| formula | space group | system | method | remark | E_surf [J m⁻²] |
|---|---|---|---|---|---|
| MnFe2Ni3 (100) surface | C2/m | 11.1 Å thick layer | MEAM (force field) | - | 2.08 |
| YbBr2 (110) surface | Pbcn | 10.1 Å thick layer | PBEsol | - | 0.20 |
| beta-Ge3N4 | P63/m | (10-10) surface, 13.9 Å film | LAK | doubtful: it includes the strain energy of another functional's geometry | 1.97 |
| Mo3Al2C (001) surface | P4132 | 3.4 Å thick layer | PET-OMAD-S (machine-learned potential) | - | 2.71 |
| Zr2AlC (11-20) surface | R-3m | 6.6 Å thick layer | LDA | doubtful: it includes the strain energy of another functional's geometry | 2.35 |
| ZrTi2In5 (100) surface | I4/mmm | 6.4 Å thick layer | PBEsol | - | 1.33 |
| CaZrP2 (11-20) surface | R3m | 9.4 Å thick layer | SOGGA | doubtful: it includes the strain energy of another functional's geometry | 1.28 |
| HfTa2Mn3 | P4/mmm | (110) surface, 4.3 Å film | MACE-MPA-0 (machine-learned potential) | - | 2.23 |
| Au2Cu (010) surface | Pnma | 8.0 Å thick layer | PBEsol | - | 1.31 |
| TiCoSi4 (11-20) surface | R-3m | 9.0 Å thick layer | PBEsol | - | 1.91 |
| Mg3N2 (10-10) surface | P63/mmc | 6.0 Å thick layer | HSE06 | - | 1.33 |
| Ti6WIr5 (010) surface | Cmmm | 6.4 Å thick layer | HSE06 | doubtful: it includes the strain energy of another functional's geometry | 2.28 |
| MgAgCu2 (100) surface | I-4m2 | 5.8 Å thick layer | LDA | doubtful: it includes the strain energy of another functional's geometry | 1.43 |
| Cd2SSe | Pmmn | (100) surface, 9.7 Å film | HSE06 | doubtful: it includes the strain energy of another functional's geometry | 0.63 |
| K4CdBi2 (11-20) surface | R-3m | 6.1 Å thick layer | PBEsol | - | 0.21 |
| Pd2TeSe6 (0001) surface | P-31m | 14.5 Å thick layer | r2SCAN | - | 0.10 |
| MnAlSi (110) surface | I4mm | 10.6 Å thick layer | optPBE-vdW | - | 1.83 |
| CoSi (100) surface | Pnma | 7.9 Å thick layer | HSE06 | doubtful: it includes the strain energy of another functional's geometry | 2.30 |
| Nb8Au (101) surface | I4/mmm | 6.4 Å thick layer | r2SCAN+SOC | doubtful: it includes the strain energy of another functional's geometry | 2.51 |
| Ti2VSi2 (100) surface | P4/mbm | 9.6 Å thick layer | PET-OMat-S (machine-learned potential) | - | 2.49 |
| TiRh2Al (100) surface | I4/mmm | 8.2 Å thick layer | PET-MAD-S 1.6 (machine-learned potential) | - | 2.11 |
| MnNi3 | I4/mmm | (100) surface, 8.8 Å film | PBEsol | - | 2.66 |
| Zr3SnN | Cmcm | (100) surface, 3.4 Å film | PBEsol | - | 1.89 |
| MgRuCoSi (110) surface | F-43m | 12.3 Å thick layer | r2SCAN+rVV10 | doubtful: it includes the strain energy of another functional's geometry | 2.17 |
| Zr4CuC2N (11-20) surface | R-3m | 4.9 Å thick layer | MACE-MPA-0 (machine-learned potential) | - | 2.33 |
| GaS | Pnnm | (010) surface, 9.3 Å film | PBEsol | - | 1.05 |
| Sc3Sn | Pm-3m | (111) surface, 7.7 Å film | PBEsol | - | 1.21 |
| Pt4AgCu5 | P4/mmm | (101) surface, 8.1 Å film | HISS | doubtful: it includes the strain energy of another functional's geometry | 1.67 |
| Y2ScIn3Se6 | C2/m | (010) surface, 6.0 Å film | r2SCAN | - | 0.74 |
| AgSbS (100) surface | Pnma | 6.2 Å thick layer | r2SCAN+D3(BJ)-ATM | - | 0.39 |
| SrScSn (100) surface | P4/nmm | 4.8 Å thick layer | PBEsol | - | 0.85 |
| MgRh5Zn4 (110) surface | P4/mmm | 4.2 Å thick layer | HISS | doubtful: it includes the strain energy of another functional's geometry | 1.85 |